DFT results

compound & symmetry & system & theory & remark & result & experiment \\
\hline
Mg2Ga5 & I4/mmm, #139 & neutral Mg on the Ga site (MgGa) (9-fold site), 28-atom cell, Ga-rich growth conditions & DFT (PBEsol) & - & formation energy 0.41 eV & - \\
hexagonal perovskite Ba5Nb4O15 & - & Ca at the Nb position (CaNb) (3-fold site), substitution level 1/4 & DFT (r2SCAN) & doubtful & computed widest DOS gap near the Fermi level E_F 1.160 eV & undoped Ba5Nb4O15 (layered perovskite, P-3m1): band gap = 3.85 eV \\
Al5P3As2 & C2 & neutral P vacancy (site 2 of 2), 30-atom cell, from the pure elements & r2SCAN+D3(BJ)-ATM & doubtful: it includes the strain energy of another functional's geometry & formation energy 4.69 eV & - \\
Ca3MnNiO6 & R-3c, #167 & neutral Mn on the Ni site (MnNi), vs. pure elements, 44 atoms/cell & DFT (PBEsol) & not the ground state & formation energy -1.30 eV & - \\
CaAu2 & Imma, #74 & neutral vacancy on the Au sublattice (VAu), 24-atom supercell & DFT (r2SCAN) & - & DOS within ~0.4 eV of E_F 0.315 states/eV per atom & - \\
GeSi2 & Pm, #6 & B at the Si position (BSi) (site 4 of 8), substitution level 1/16 & AM05 & - & computed widest DOS gap near the Fermi level E_F 0.312 eV; computed occupied-unoccupied gap 0.000 eV & - \\
Sc4IrCoNi2 & R-3m, #166 & - & DFT (r2SCAN) & - & formation energy per atom -0.60 eV atom⁻¹ & - \\
ZrTi2V2N5 & I4/mmm, #139 & - & PET-OMat-S (machine-learned potential) & - & G_VRH 138.6 GPa; Young's modulus (Voigt–Reuss–Hill average) 349.4 GPa; second-order elastic constant C11 435.0 GPa; second-order elastic constant C12 192.5 GPa; second-order elastic constant C13 116.0 GPa; second-order elastic constant C33 469.8 GPa & - \\
ordered Rb2Se0.5Te0.5 & R-3m, #166 & neutral vacancy on the Se sublattice (VSe), 24-atom supercell & DFT (LDA) & - & computed widest DOS gap near the Fermi level E_F 1.055 eV; computed occupied-unoccupied gap 0.400 eV & - \\
TaSn2SSe5 & Cm, #8 & sheet, 2 layers thick & r2SCAN+D3(BJ)-ATM & - & cleavage energy E_cl 0.26 J/m^2 & - \\
Ge13Si & R3, #146 & - & AM05 & doubtful: it includes the strain energy of another functional's geometry & formation energy per atom 0.00 eV atom⁻¹ & - \\
Fe5Pt5Pd2 (100) surface & C2/m, #12 & film thickness 12.1 Å & MS1 & - & WF 4.64 eV & - \\